First-principles data

compound & space group & functional & reflectance at 450 nm [%] & reflectance at 550 nm [%] & reflectance at 633 nm [%] & reflectance at 650 nm [%] \\
\hline
BaRuSb2 & Cmcm & r²SCAN+rVV10 & 40 & 42 & 41 & 42 \\
LaNiAgSi₂ & P4/nmm & r2SCAN & 47 & 45 & 50 & 50 \\
Zr₅Pd & Cmmm & r2SCAN & 54 & 57 & 64 & 65 \\
Y3Ni2Al9 & Immm & r2SCAN & 52 & 54 & 54 & 54 \\
Ti₃CTe₃ & P2₁/m & r2SCAN & 39 & 38 & 43 & 44 \\
PtAu5 & Cmmm & r2SCAN & 53 & 62 & 65 & 65 \\
MnIrPtAl & I4̄m2 & r2SCAN & 60 & 58 & 56 & 54 \\
LaGeBi & Cmcm & r²SCAN+rVV10 & 49 & 47 & 50 & 51 \\
SrMg₆In₄ & P6̄m2 & r2SCAN & 75 & 69 & 70 & 69 \\
Sc₃Ag₂Al₄ & C2/m & r2SCAN & 39 & 48 & 53 & 54 \\
Hf₁₂InAl₃ & P4/mmm & r2SCAN & 54 & 61 & 60 & 58 \\
CaPtAl₆ & P4/mmm & r2SCAN & 55 & 54 & 48 & 47 \\